Calculated properties

| Compound | Space group | Method | ¹²¹Sb isomer shift [mm/s] |
|---|---|---|---|
| ThSbTe | P4/nmm | r2SCAN, calibrated | -0.62 |